Relaxed structures from a DFT study of these cases:
- a Si dangling bond (backed by two N and one O) with Sb in place of the Si near the interface of Si2N2O on Si(001)
- a Si dangling bond (backed by two N and one O) near the interface of Si2N2O on Si(001)

They can include metastable forms and reference structures, such as a clean host or a free molecule. Learned potentials proposed many of the starting structures, and made any amorphous part.

A periodic cell (H7N50O25SbSi160, charge -2), relaxed in r2SCAN:
243
Lattice="11.5491 0 0 0 11.5491 0 -0.0578 0.2343 28.0609" pbc="T T T"
O 7.358 7.442 0.108
N 11.325 0.227 0.168
N 3.501 3.312 0.361
Si 9.49 3.916 0.736
Si 6.542 11.459 0.68
Si 1.384 0.315 0.904
Si 5.917 7.513 0.936
Si 1.351 7.753 0.908
Si 9.697 0.09 0.997
Si 5.103 3.658 0.956
Si 10.478 7.791 1.003
Si 2.086 4.015 1.154
Si 1.892 9.79 2.04
Si 5.813 1.766 2.116
Si 9.64 5.856 2.098
Si 5.944 9.598 2.068
Si 9.532 2.059 2.249
Si 5.649 5.625 2.264
Si 9.746 9.66 2.254
Si 1.675 2.074 2.413
Si 1.942 5.978 2.365
Si 3.9 9.735 3.365
Si 3.807 1.91 3.492
Si 7.685 5.779 3.491
Si 7.629 1.97 3.589
Si 11.495 5.77 3.602
Si 7.769 9.598 3.554
Si 0.086 9.731 3.618
Si 11.363 2.023 3.738
Si 3.843 5.91 3.705
Si 3.83 3.865 4.891
Si 7.689 3.904 4.925
Si 7.687 7.694 4.928
Si -0.011 7.754 4.933
Si 3.875 7.886 4.923
Si 3.829 11.574 4.883
Si 7.694 11.559 4.907
Si 11.512 0.061 5.017
Si 11.485 3.932 5.048
Si 1.929 0.059 6.299
Si 5.756 0.051 6.258
Si 1.927 3.885 6.288
Si 5.748 3.925 6.262
Si 9.608 7.745 6.308
Si 1.932 7.776 6.28
Si 5.773 7.793 6.312
Si 9.575 11.581 6.335
Si 9.559 3.915 6.353
Si 5.759 1.995 7.614
Si 1.934 5.823 7.619
Si 5.739 5.834 7.64
Si 1.92 1.982 7.66
Si 9.588 1.975 7.675
Si 9.588 5.832 7.689
Si 1.905 9.691 7.656
Si 5.76 9.715 7.665
Si 9.579 9.666 7.684
Si -0.017 1.99 9.011
Si 3.849 2.016 9.001
Si 7.658 1.998 9.019
Si 0.006 5.802 8.993
Si 3.821 5.811 9.019
Si 7.651 5.824 9.029
Si -0.017 9.688 9.022
Si 3.832 9.71 9.025
Si 7.66 9.714 9.053
Si 0.002 7.725 10.334
Si 3.825 7.751 10.338
Si 3.836 0.118 10.374
Si 7.66 0.109 10.412
Si -0.007 3.898 10.406
Si 3.814 3.898 10.424
Si 7.661 3.897 10.42
Si 7.644 7.758 10.361
Si -0.013 11.634 10.378
Si 9.609 7.73 11.644
Si 9.612 0.105 11.73
Si 1.916 0.168 11.73
Si 5.72 7.719 11.71
Si 1.916 7.76 11.699
Si 5.73 0.127 11.771
Si 1.893 3.899 11.816
Si 5.732 3.878 11.792
Si 9.61 3.891 11.764
Si 1.904 9.745 12.958
Si 5.693 9.675 12.986
Si 9.617 9.657 12.953
Si 5.744 5.812 13.119
Si 1.922 5.871 13.116
Si 9.573 5.858 13.062
Si 9.654 1.984 13.18
Si 1.886 2.001 13.267
Si 5.717 2.009 13.254
Si 7.661 9.547 14.216
Si 3.773 9.701 14.344
Si -0.005 9.827 14.283
Si 11.494 5.992 14.393
Si 7.729 1.945 14.534
Si 3.848 5.806 14.52
Si 7.675 5.779 14.477
Si 3.788 1.995 14.718
Si 11.511 2.045 14.702
Si 7.65 11.379 15.599
Si 3.774 7.811 15.727
Si 7.593 7.751 15.739
Si -0.027 7.998 15.668
Si 7.819 3.893 15.91
Si 0 4.19 15.854
Si 3.794 11.452 15.91
Si 11.43 11.498 15.941
Si 3.799 4.012 16.093
Si 9.554 8.227 16.908
Si 5.838 10.696 16.897
Si 1.848 7.88 17.082
Si 5.645 8.188 17.064
Si 5.888 3.676 17.219
Si 1.82 11.118 17.245
Si 9.359 11.124 17.163
Si 9.735 4.429 17.32
Si 1.794 4.666 17.322
O 9.284 1.014 18.006
N 1.681 6.324 18.044
N 1.893 9.461 17.988
N 9.092 9.598 18.061
N 6.079 2.2 18.269
H 10.07 3.369 18.297
O 5.314 7.279 18.441
O 1.482 3.538 18.503
Si 9.762 6.59 18.466
N 1.929 0.689 18.585
N 6.299 4.7 18.629
Si 6.145 0.501 18.722
N 8.25 7.16 19.099
Si 1.723 2.227 19.405
Si 5.497 5.988 19.424
Si 8.841 1.467 19.483
Si 6.633 3.272 19.504
Si 8.288 8.857 19.477
N 4.842 11.226 19.613
Si 3.304 0.367 19.698
Si 1.106 6.572 19.691
N 11.008 7.053 19.66
Si 1.634 9.469 19.685
N 7.491 0.486 19.878
H 7.912 6.681 19.929
O 6.806 9.397 19.944
N 3.366 2.075 19.957
N 8.232 3.023 19.972
N 4.102 5.153 20.006
O 0.055 9.669 20.035
O 10.114 1.18 20.448
N 2.088 7.934 20.361
N 2.475 10.672 20.592
Si 4.112 3.43 20.664
Si 10.83 8.411 20.728
O 5.704 3.131 20.848
N 1.332 5.322 20.788
O 6.263 6.482 20.837
Si 5.498 10.022 20.75
N 0.806 2.492 20.937
N 9.209 8.794 20.95
Si 2.99 5.489 21.25
N 4.713 8.599 21.429
Si 7.484 0.347 21.591
Si 10.841 2.082 21.586
Si 8.421 3.273 21.684
O 10.034 3.505 21.788
Si 1.34 3.906 21.786
Si 3.056 8.157 21.841
N 3.056 3.892 21.885
N 6.015 11.152 21.991
H 7.682 4.445 22.127
Si 5.891 7.463 22.106
O -0.043 8.216 22.197
Si 2.423 10.796 22.261
N 8.704 10.987 22.337
N 8.029 1.78 22.495
N 3.034 6.598 22.525
Si 8.661 9.303 22.484
O 3.595 0.25 22.66
N 7.148 8.486 22.753
N 2.611 9.307 23.006
O 1.101 11.398 22.956
Si 5.109 0.366 23.199
N 10.75 1.425 23.206
Si 9.125 0.722 23.411
N 5.144 2.076 23.385
N 0.788 4.253 23.42
H 6.026 2.564 23.459
N 5.365 6.398 23.465
Si 11.055 8.068 23.749
H 6.778 8.796 23.652
Si 0.802 1.134 23.908
O 7.919 6.052 23.857
N 10.499 6.482 23.905
N 9.696 9.125 23.918
N 2.178 2.166 23.977
Si 3.758 6.002 23.994
Si 3.846 2.64 24.313
Si 11.295 5.094 24.395
N 3.474 4.349 24.467
Si 6.504 5.981 24.618
Si 1.86 3.737 24.716
Si 9.186 5.933 24.81
N 5.363 11.382 24.793
N 0.76 8.194 24.902
N 8.507 11.572 24.907
N 9.857 4.35 25.007
Sb 2.118 9.791 24.956
H 5.286 10.419 25.097
O 6.52 4.489 25.247
Si 9.191 10.04 25.289
N 3.194 6.838 25.387
O 0.559 0.708 25.456
N 0.734 5.475 25.81
O 6.429 7.142 25.765
Si 1.505 6.989 25.853
N 4.115 2.082 25.97
O 3.767 9.305 26.02
Si 5.41 0.986 26.067
N 6.857 1.967 26.129
O 8.075 9.199 26.134
O 8.906 6.686 26.222
N 9.787 1.75 26.314
O 10.417 10.5 26.265
Si 8.248 0.991 26.374
N 1.617 3.208 26.361
Si 9.749 3.446 26.449
Si 10.965 0.493 26.555
Si 6.863 3.629 26.613
Si 7.696 7.705 26.615
Si 3.593 7.86 26.726
Si 2.935 2.414 27.162
Si 0.8 4.41 27.27
N 8.361 3.891 27.364
N 1.967 7.68 27.373
O 5.463 11.663 27.445
O 5.77 4.217 27.604
N 10.776 4.013 27.684
H 10.005 8.165 27.653
O 2.409 0.979 27.783
O 4.677 7.639 27.868
N 8.144 0.285 27.994

A periodic cell (H7N50O25SbSi160, charge -1, net moment 1 μB), relaxed in r2SCAN:
243
Lattice="11.5491 0 0 0 11.5491 0 -0.0578 0.2343 28.0609" pbc="T T T"
O 7.359 7.444 0.11
N 11.326 0.227 0.17
N 3.503 3.316 0.37
Si 9.492 3.914 0.731
Si 6.539 11.459 0.672
Si 1.384 0.32 0.902
Si 5.917 7.515 0.931
Si 1.353 7.755 0.907
Si 9.697 0.091 0.993
Si 5.106 3.665 0.952
Si 10.476 7.792 1.002
Si 2.083 4.017 1.151
Si 1.892 9.793 2.041
Si 5.815 1.771 2.115
Si 9.638 5.856 2.1
Si 5.947 9.598 2.069
Si 9.53 2.057 2.25
Si 5.645 5.632 2.268
Si 9.748 9.662 2.253
Si 1.673 2.077 2.414
Si 1.942 5.978 2.367
Si 3.9 9.737 3.369
Si 3.807 1.907 3.492
Si 7.685 5.776 3.497
Si 7.629 1.97 3.593
Si 11.495 5.767 3.604
Si 7.771 9.596 3.556
Si 0.087 9.734 3.619
Si 11.362 2.027 3.742
Si 3.841 5.911 3.707
Si 3.832 3.865 4.887
Si 7.69 3.901 4.928
Si 7.687 7.693 4.926
Si 11.537 7.755 4.928
Si 3.873 7.886 4.923
Si 3.829 11.575 4.884
Si 7.695 11.558 4.908
Si 11.512 0.062 5.017
Si 11.485 3.933 5.052
Si 1.928 0.059 6.299
Si 1.929 3.882 6.286
Si 5.748 3.924 6.261
Si 9.608 7.743 6.308
Si 1.93 7.776 6.279
Si 5.772 7.794 6.31
Si 5.757 11.6 6.258
Si 9.576 11.58 6.336
Si 9.559 3.914 6.357
Si 5.76 1.995 7.615
Si 1.937 5.82 7.618
Si 5.737 5.833 7.641
Si 1.922 1.982 7.66
Si 9.588 1.974 7.677
Si 9.588 5.83 7.693
Si 1.902 9.69 7.659
Si 5.762 9.716 7.667
Si 9.579 9.666 7.689
Si -0.016 1.988 9.009
Si 3.848 2.015 9.001
Si 7.658 1.998 9.02
Si 0.009 5.798 8.991
Si 3.822 5.811 9.019
Si 7.65 5.825 9.031
Si -0.017 9.686 9.025
Si 3.831 9.71 9.026
Si 7.659 9.715 9.056
Si 0.003 7.72 10.331
Si 3.825 7.749 10.337
Si 3.836 0.119 10.374
Si 7.66 0.111 10.414
Si -0.006 3.895 10.404
Si 3.815 3.898 10.423
Si 7.661 3.896 10.419
Si 7.643 7.758 10.362
Si -0.015 11.634 10.377
Si 9.61 7.728 11.642
Si 9.612 0.104 11.732
Si 1.915 0.164 11.731
Si 5.72 7.72 11.712
Si 1.916 7.758 11.699
Si 5.728 0.126 11.776
Si 1.893 3.897 11.818
Si 5.732 3.878 11.795
Si 9.61 3.89 11.766
Si 1.904 9.742 12.959
Si 5.693 9.674 12.988
Si 9.619 9.655 12.953
Si 5.744 5.812 13.12
Si 1.92 5.871 13.118
Si 9.572 5.858 13.061
Si 9.654 1.982 13.182
Si 1.887 1.999 13.267
Si 5.717 2.01 13.258
Si 7.663 9.544 14.213
Si 3.772 9.699 14.343
Si -0.005 9.827 14.282
Si 11.49 5.994 14.392
Si 7.73 1.943 14.534
Si 3.847 5.805 14.517
Si 7.675 5.778 14.476
Si 3.787 1.992 14.716
Si 11.512 2.045 14.699
Si 7.652 11.373 15.598
Si 3.772 7.809 15.726
Si 7.594 7.75 15.739
Si -0.026 7.999 15.669
Si 7.818 3.891 15.91
Si -0.003 4.194 15.853
Si 3.793 11.448 15.91
Si 11.43 11.498 15.941
Si 3.798 4.01 16.094
Si 9.553 8.225 16.911
Si 5.839 10.697 16.898
Si 1.847 7.879 17.085
Si 5.645 8.185 17.065
Si 5.889 3.678 17.224
Si 1.819 11.117 17.248
Si 9.36 11.123 17.166
Si 9.734 4.426 17.325
Si 1.791 4.664 17.327
O 9.283 1.014 18.004
N 1.681 6.322 18.04
N 1.892 9.46 17.985
N 9.093 9.595 18.058
N 6.08 2.201 18.266
H 10.074 3.359 18.292
O 5.313 7.278 18.438
O 1.475 3.534 18.498
Si 9.762 6.587 18.468
N 1.929 0.689 18.582
N 6.3 4.702 18.628
Si 6.146 0.503 18.724
N 8.25 7.159 19.096
Si 1.721 2.225 19.407
Si 5.497 5.988 19.426
Si 8.843 1.467 19.483
Si 6.635 3.273 19.505
Si 8.288 8.855 19.478
N 4.843 11.225 19.609
Si 3.305 0.367 19.698
Si 1.107 6.571 19.693
N 11.009 7.052 19.657
Si 1.633 9.469 19.685
N 7.492 0.487 19.876
H 7.908 6.68 19.924
O 6.805 9.398 19.935
N 3.366 2.076 19.953
N 8.235 3.025 19.97
N 4.101 5.152 20.005
O 0.053 9.667 20.03
O 10.117 1.179 20.446
N 2.088 7.934 20.358
N 2.474 10.672 20.589
Si 4.112 3.429 20.664
Si 10.829 8.41 20.727
Si 5.499 10.02 20.749
O 5.704 3.13 20.846
N 1.333 5.32 20.787
O 6.264 6.483 20.837
N 0.807 2.49 20.937
N 9.209 8.793 20.949
Si 2.991 5.489 21.25
N 4.713 8.598 21.426
Si 7.484 0.347 21.591
Si 10.841 2.081 21.586
Si 8.423 3.274 21.683
O 10.036 3.505 21.787
Si 1.341 3.905 21.786
Si 3.057 8.156 21.84
N 3.057 3.891 21.885
N 6.015 11.152 21.988
H 7.683 4.447 22.126
Si 5.89 7.463 22.106
O -0.043 8.216 22.196
Si 2.424 10.797 22.259
N 8.704 10.987 22.337
N 8.03 1.78 22.493
N 3.033 6.598 22.524
Si 8.661 9.303 22.484
O 3.596 0.252 22.655
N 7.145 8.491 22.75
N 2.612 9.308 23.004
O 1.101 11.398 22.956
Si 5.109 0.366 23.196
N 10.751 1.425 23.206
Si 9.126 0.722 23.411
N 5.148 2.076 23.386
N 0.789 4.253 23.422
H 6.03 2.565 23.452
N 5.364 6.399 23.466
H 6.765 8.82 23.639
Si 11.055 8.068 23.748
Si 0.803 1.133 23.907
O 7.919 6.057 23.858
N 10.499 6.483 23.905
N 9.696 9.125 23.919
N 2.181 2.164 23.979
Si 3.757 6.004 23.995
Si 3.85 2.642 24.311
Si 11.295 5.095 24.396
N 3.475 4.349 24.466
Si 6.504 5.983 24.618
Si 1.863 3.734 24.712
Si 9.186 5.936 24.81
N 5.361 11.382 24.791
N 0.76 8.198 24.902
N 8.507 11.572 24.908
N 9.856 4.35 25.009
Sb 2.12 9.794 24.952
H 5.277 10.42 25.096
O 6.524 4.489 25.247
Si 9.191 10.039 25.289
N 3.191 6.838 25.389
O 0.56 0.709 25.458
N 0.726 5.482 25.816
O 6.425 7.14 25.77
Si 1.502 6.993 25.853
N 4.118 2.086 25.972
O 3.767 9.306 26.022
Si 5.409 0.986 26.063
N 6.857 1.966 26.134
O 8.075 9.2 26.138
O 8.906 6.686 26.224
N 9.787 1.749 26.321
O 10.415 10.499 26.27
Si 8.248 0.99 26.374
N 1.622 3.213 26.363
Si 9.751 3.446 26.448
Si 10.966 0.491 26.553
Si 6.864 3.63 26.611
Si 7.695 7.705 26.614
Si 3.592 7.86 26.725
Si 2.939 2.419 27.162
Si 0.799 4.414 27.266
N 8.362 3.89 27.368
N 1.965 7.681 27.376
O 5.458 11.662 27.443
O 5.775 4.226 27.605
N 10.778 4.01 27.688
H 10.009 8.157 27.65
O 2.413 0.985 27.789
O 4.671 7.641 27.874
N 8.142 0.285 27.999

A periodic cell (H7N50O25SbSi160), relaxed in r2SCAN:
243
Lattice="11.5491 0 0 0 11.5491 0 -0.0578 0.2343 28.0609" pbc="T T T"
O 7.364 7.442 0.104
N 11.33 0.226 0.165
N 3.509 3.319 0.374
Si 9.496 3.915 0.718
Si 6.54 11.459 0.657
Si 1.388 0.322 0.892
Si 5.113 3.67 0.943
Si 5.92 7.515 0.917
Si 1.359 7.755 0.899
Si 9.702 0.091 0.981
Si 10.476 7.793 0.994
Si 2.082 4.019 1.142
Si 1.897 9.793 2.034
Si 5.821 1.773 2.108
Si 9.637 5.857 2.094
Si 5.954 9.597 2.062
Si 9.532 2.056 2.243
Si 9.755 9.664 2.246
Si 5.643 5.638 2.263
Si 1.675 2.078 2.408
Si 1.944 5.977 2.362
Si 3.903 9.738 3.365
Si 3.811 1.902 3.483
Si 7.686 5.774 3.496
Si 7.633 1.969 3.589
Si 11.496 5.764 3.599
Si 7.776 9.595 3.551
Si 0.092 9.736 3.611
Si 11.364 2.03 3.738
Si 3.841 5.91 3.702
Si 3.837 3.863 4.875
Si 7.694 3.899 4.923
Si 7.691 7.692 4.918
Si -0.009 7.755 4.916
Si 3.874 7.885 4.914
Si 3.832 11.575 4.877
Si 7.701 11.557 4.901
Si 11.515 0.062 5.008
Si 11.487 3.933 5.048
Si 5.761 11.598 6.249
Si 1.93 0.058 6.29
Si 1.934 3.878 6.275
Si 5.75 3.922 6.252
Si 9.612 7.74 6.3
Si 1.931 7.776 6.27
Si 5.775 7.793 6.3
Si 9.58 11.578 6.329
Si 9.561 3.913 6.352
Si 5.765 1.995 7.608
Si 1.944 5.816 7.609
Si 5.74 5.831 7.635
Si 1.927 1.981 7.652
Si 9.59 1.973 7.672
Si 9.592 5.828 7.69
Si 1.903 9.688 7.654
Si 5.767 9.716 7.662
Si 9.583 9.665 7.686
Si -0.012 1.985 9
Si 3.852 2.012 8.993
Si 7.661 1.996 9.013
Si 0.016 5.792 8.981
Si 3.827 5.81 9.012
Si 7.654 5.825 9.025
Si -0.014 9.683 9.021
Si 3.834 9.708 9.018
Si 7.662 9.714 9.053
Si 0.008 7.714 10.32
Si 3.829 7.747 10.329
Si 3.841 0.119 10.367
Si 7.663 0.112 10.408
Si -0.002 3.89 10.395
Si 3.821 3.897 10.414
Si 7.664 3.895 10.41
Si 7.646 7.757 10.355
Si -0.012 11.632 10.368
Si 9.615 7.725 11.632
Si 9.617 0.102 11.727
Si 1.918 0.159 11.724
Si 5.723 7.72 11.706
Si 1.921 7.755 11.691
Si 5.731 0.124 11.773
Si 1.897 3.894 11.812
Si 5.736 3.878 11.79
Si 9.615 3.889 11.759
Si 9.626 9.651 12.943
Si 1.908 9.738 12.952
Si 5.698 9.671 12.984
Si 5.748 5.812 13.115
Si 1.923 5.869 13.112
Si 9.575 5.857 13.053
Si 9.658 1.98 13.176
Si 1.891 1.995 13.26
Si 5.722 2.009 13.254
Si 7.67 9.54 14.203
Si 3.775 9.697 14.334
Si 0 9.826 14.274
Si 11.492 5.994 14.383
Si 7.735 1.94 14.526
Si 3.851 5.803 14.509
Si 7.679 5.775 14.467
Si 3.79 1.989 14.707
Si 11.517 2.043 14.689
Si 7.659 11.368 15.589
Si 7.599 7.749 15.731
Si 3.775 7.807 15.718
Si -0.022 8 15.662
Si -0.001 4.197 15.845
Si 7.821 3.889 15.903
Si 3.797 11.443 15.902
Si 11.435 11.496 15.932
Si 3.802 4.008 16.087
Si 9.557 8.223 16.906
Si 5.845 10.696 16.891
Si 1.851 7.878 17.079
Si 5.65 8.181 17.057
Si 5.893 3.678 17.221
Si 1.824 11.115 17.243
Si 9.364 11.122 17.162
Si 9.737 4.422 17.321
Si 1.793 4.662 17.324
O 9.287 1.013 17.994
N 1.684 6.32 18.03
N 1.895 9.458 17.975
N 9.098 9.593 18.048
N 6.085 2.201 18.255
H 10.082 3.352 18.281
O 5.317 7.276 18.428
O 1.473 3.528 18.487
Si 9.766 6.585 18.464
N 1.933 0.688 18.572
N 6.303 4.702 18.619
Si 6.152 0.503 18.719
N 8.254 7.158 19.086
Si 1.724 2.224 19.401
Si 5.499 5.987 19.42
Si 8.848 1.467 19.476
Si 6.64 3.272 19.498
Si 8.291 8.854 19.472
N 11.013 7.05 19.648
N 4.847 11.224 19.598
Si 3.31 0.367 19.69
Si 1.112 6.57 19.687
Si 1.637 9.468 19.678
N 7.497 0.486 19.866
N 3.37 2.076 19.941
H 7.911 6.68 19.915
O 6.808 9.397 19.922
N 8.24 3.025 19.96
N 4.104 5.151 19.996
O 0.057 9.665 20.019
N 2.092 7.932 20.348
O 10.123 1.178 20.436
N 2.478 10.672 20.58
Si 4.116 3.428 20.656
Si 10.833 8.41 20.719
Si 5.503 10.019 20.74
O 5.708 3.128 20.837
N 1.338 5.318 20.778
O 6.268 6.482 20.827
N 0.813 2.488 20.93
N 9.213 8.793 20.94
Si 2.995 5.487 21.244
N 4.717 8.597 21.415
Si 7.489 0.347 21.583
Si 10.846 2.079 21.578
Si 8.43 3.275 21.676
O 10.043 3.505 21.778
Si 1.345 3.903 21.779
Si 3.061 8.156 21.832
N 3.062 3.889 21.878
N 6.019 11.152 21.978
H 7.69 4.449 22.117
Si 5.894 7.463 22.098
O -0.04 8.215 22.188
Si 2.429 10.798 22.251
N 8.708 10.987 22.33
N 8.036 1.781 22.484
N 3.036 6.597 22.517
Si 8.664 9.303 22.476
O 3.6 0.256 22.643
N 7.149 8.489 22.741
N 2.618 9.309 22.995
O 1.107 11.398 22.95
Si 5.113 0.367 23.186
N 10.755 1.424 23.2
Si 9.131 0.722 23.402
N 5.154 2.076 23.381
H 6.037 2.566 23.442
N 0.794 4.252 23.415
N 5.368 6.401 23.459
H 6.768 8.817 23.63
Si 11.058 8.068 23.74
Si 0.809 1.134 23.9
O 7.923 6.057 23.854
N 10.503 6.482 23.898
N 9.699 9.124 23.912
N 2.188 2.164 23.975
Si 3.76 6.005 23.987
Si 3.856 2.644 24.303
Si 11.297 5.093 24.386
N 3.48 4.352 24.46
Si 6.507 5.983 24.611
Si 1.869 3.735 24.704
Si 9.19 5.936 24.804
N 5.364 11.382 24.783
N 0.762 8.199 24.896
Sb 2.121 9.796 24.941
N 8.513 11.573 24.902
N 9.859 4.349 25.004
H 5.283 10.42 25.088
O 6.527 4.489 25.242
Si 9.195 10.038 25.281
N 3.193 6.839 25.383
O 0.565 0.714 25.453
N 0.727 5.482 25.809
Si 1.503 6.993 25.844
O 6.428 7.139 25.766
N 4.125 2.092 25.968
O 3.764 9.31 26.023
Si 5.412 0.986 26.053
N 6.861 1.966 26.133
O 8.081 9.2 26.136
O 8.911 6.686 26.22
N 9.79 1.748 26.322
O 10.418 10.499 26.266
Si 8.252 0.99 26.365
N 1.631 3.216 26.359
Si 9.755 3.445 26.441
Si 10.97 0.49 26.545
Si 6.867 3.631 26.603
Si 7.699 7.705 26.605
Si 3.592 7.861 26.717
Si 2.946 2.423 27.156
Si 0.802 4.417 27.255
N 8.366 3.89 27.364
N 1.965 7.677 27.371
O 5.457 11.661 27.435
O 5.784 4.233 27.602
H 10.016 8.156 27.642
N 10.784 4.01 27.683
O 2.422 0.99 27.789
O 4.669 7.64 27.871
N 8.143 0.284 27.996

A periodic cell (H7N50O25SbSi160), relaxed in HSE06:
243
Lattice="11.5491 0 0 0 11.5491 0 -0.0578 0.2343 28.0609" pbc="T T T"
O 7.352 7.457 0.099
N 11.33 0.222 0.163
N 3.513 3.309 0.385
Si 9.508 3.913 0.729
Si 6.546 11.472 0.662
Si 1.385 0.319 0.894
Si 5.912 7.529 0.912
Si 1.357 7.748 0.902
Si 9.705 0.094 0.978
Si 5.111 3.663 0.962
Si 10.474 7.791 1.015
Si 2.089 4.012 1.147
Si 1.891 9.79 2.038
Si 5.824 1.772 2.128
Si 9.638 5.853 2.109
Si 5.955 9.607 2.066
Si 9.537 2.054 2.25
Si 5.636 5.647 2.262
Si 9.755 9.67 2.253
Si 1.676 2.073 2.413
Si 1.942 5.973 2.365
Si 3.9 9.741 3.367
Si 3.81 1.899 3.491
Si 7.68 5.777 3.499
Si 7.639 1.972 3.6
Si 11.497 5.763 3.607
Si 7.775 9.599 3.556
Si 0.091 9.736 3.618
Si 11.367 2.03 3.746
Si 3.838 5.913 3.707
Si 3.836 3.863 4.876
Si 7.693 3.904 4.929
Si 7.69 7.695 4.921
Si -0.011 7.755 4.92
Si 3.87 7.889 4.917
Si 3.83 11.574 4.884
Si 7.702 11.559 4.907
Si 11.516 0.062 5.014
Si 11.488 3.933 5.056
Si 1.929 0.058 6.297
Si 1.936 3.879 6.279
Si 5.748 3.923 6.256
Si 9.61 7.741 6.303
Si 1.929 7.778 6.274
Si 5.772 7.794 6.303
Si 5.76 11.598 6.253
Si 9.581 11.579 6.335
Si 9.561 3.916 6.356
Si 5.763 1.996 7.612
Si 1.943 5.818 7.612
Si 5.737 5.832 7.638
Si 1.926 1.982 7.657
Si 9.589 1.975 7.675
Si 9.591 5.831 7.694
Si 1.901 9.689 7.659
Si 5.765 9.716 7.665
Si 9.582 9.666 7.69
Si -0.014 1.987 9.002
Si 3.85 2.014 8.997
Si 7.659 1.998 9.015
Si 0.015 5.794 8.983
Si 3.825 5.811 9.014
Si 7.651 5.827 9.028
Si -0.016 9.684 9.025
Si 3.832 9.71 9.021
Si 7.66 9.716 9.055
Si 0.007 7.715 10.322
Si 3.826 7.75 10.33
Si 3.838 0.12 10.369
Si 7.661 0.113 10.41
Si -0.004 3.892 10.397
Si 3.817 3.899 10.416
Si 7.661 3.896 10.413
Si 7.644 7.759 10.357
Si -0.014 11.634 10.37
Si 9.614 7.725 11.633
Si 9.615 0.103 11.729
Si 1.915 0.16 11.726
Si 5.72 7.724 11.706
Si 1.919 7.755 11.693
Si 5.728 0.126 11.774
Si 1.894 3.895 11.815
Si 5.733 3.88 11.791
Si 9.612 3.89 11.761
Si 9.625 9.652 12.945
Si 1.907 9.738 12.952
Si 5.695 9.674 12.985
Si 5.743 5.817 13.112
Si 1.92 5.87 13.114
Si 9.572 5.859 13.055
Si 9.655 1.981 13.177
Si 1.887 1.994 13.261
Si 5.718 2.01 13.255
Si 7.668 9.544 14.201
Si 3.773 9.696 14.336
Si -0.001 9.827 14.274
Si 11.489 5.996 14.384
Si 7.731 1.943 14.525
Si 3.848 5.804 14.508
Si 7.673 5.782 14.463
Si 3.786 1.987 14.707
Si 11.514 2.042 14.69
Si 7.654 11.37 15.589
Si 3.77 7.808 15.72
Si 7.596 7.755 15.727
Si -0.026 8.002 15.664
Si -0.007 4.197 15.845
Si 7.811 3.897 15.896
Si 3.793 11.439 15.904
Si 11.433 11.494 15.935
Si 3.799 4.007 16.082
Si 9.55 8.231 16.906
Si 5.842 10.691 16.892
Si 1.845 7.875 17.083
Si 5.649 8.178 17.054
Si 5.889 3.671 17.224
Si 9.36 11.123 17.161
Si 9.724 4.434 17.308
Si 1.79 4.659 17.323
Si 1.823 11.109 17.251
O 9.286 1.006 18.001
N 1.681 6.316 18.029
N 1.893 9.454 17.979
N 9.097 9.597 18.044
N 6.083 2.197 18.255
H 10.046 3.363 18.271
O 5.324 7.262 18.416
O 1.479 3.517 18.478
Si 9.765 6.594 18.46
N 1.942 0.683 18.579
N 6.298 4.691 18.62
Si 6.151 0.501 18.722
N 8.256 7.167 19.083
Si 1.728 2.222 19.405
Si 5.498 5.981 19.417
Si 8.845 1.463 19.48
Si 6.636 3.263 19.5
Si 8.294 8.86 19.468
N 11.014 7.046 19.643
N 4.851 11.224 19.6
Si 3.313 0.364 19.692
Si 1.112 6.566 19.686
Si 1.643 9.461 19.682
N 7.492 0.488 19.87
N 3.369 2.072 19.948
H 7.899 6.689 19.904
O 6.813 9.405 19.922
N 8.239 3.021 19.958
N 4.105 5.144 19.995
O 0.067 9.656 20.031
N 2.096 7.924 20.347
O 10.119 1.179 20.438
N 2.491 10.663 20.582
Si 4.116 3.428 20.655
Si 10.835 8.402 20.717
Si 5.51 10.024 20.745
O 5.705 3.124 20.836
N 1.343 5.315 20.777
O 6.261 6.482 20.823
N 0.811 2.491 20.927
N 9.218 8.8 20.933
Si 2.997 5.487 21.241
N 4.721 8.603 21.421
Si 7.49 0.347 21.586
Si 10.844 2.079 21.578
Si 8.43 3.267 21.672
O 10.04 3.5 21.775
Si 1.348 3.901 21.782
Si 3.066 8.157 21.826
N 3.063 3.891 21.878
N 6.02 11.155 21.984
H 7.691 4.438 22.118
Si 5.893 7.461 22.096
O 11.496 8.19 22.188
Si 2.432 10.794 22.252
N 8.705 10.985 22.334
N 8.04 1.775 22.482
N 3.053 6.598 22.51
Si 8.667 9.301 22.471
O 3.606 0.236 22.667
N 7.154 8.484 22.733
O 1.115 11.41 22.941
N 2.6 9.3 22.989
Si 5.118 0.363 23.2
N 10.758 1.422 23.195
Si 9.137 0.721 23.398
N 5.151 2.071 23.393
H 6.03 2.566 23.439
N 0.791 4.252 23.416
N 5.373 6.404 23.463
H 6.771 8.816 23.616
Si 11.052 8.057 23.74
Si 0.811 1.137 23.897
O 7.925 6.046 23.863
N 10.498 6.477 23.919
N 9.701 9.124 23.907
N 2.183 2.174 23.977
Si 3.765 6.004 23.984
Si 3.849 2.643 24.307
Si 11.295 5.087 24.39
N 3.479 4.353 24.458
Si 6.51 5.994 24.62
Si 1.868 3.747 24.712
Si 9.186 5.93 24.82
N 5.377 11.386 24.796
N 0.762 8.184 24.891
Sb 2.096 9.78 24.924
N 8.526 11.582 24.904
N 9.863 4.35 25.02
H 5.26 10.432 25.111
O 6.53 4.513 25.276
Si 9.201 10.044 25.276
O 0.562 0.714 25.447
N 3.194 6.836 25.383
N 0.749 5.46 25.8
Si 1.507 6.981 25.84
O 6.432 7.163 25.757
N 4.126 2.095 25.97
O 3.729 9.311 26.005
Si 5.422 1.001 26.054
N 6.872 1.976 26.134
O 8.097 9.204 26.135
O 8.9 6.685 26.229
N 9.796 1.75 26.33
O 10.423 10.501 26.261
Si 8.259 0.994 26.369
N 1.639 3.212 26.364
Si 10.972 0.49 26.542
Si 9.762 3.445 26.454
Si 6.879 3.636 26.62
Si 7.699 7.717 26.605
Si 3.581 7.868 26.712
Si 2.95 2.419 27.162
Si 0.812 4.407 27.257
N 8.379 3.887 27.38
N 1.958 7.669 27.37
O 5.466 11.685 27.442
O 5.801 4.213 27.633
N 10.792 4.012 27.691
H 10.009 8.143 27.664
O 2.42 0.99 27.797
O 4.66 7.672 27.866
N 8.147 0.293 27.999
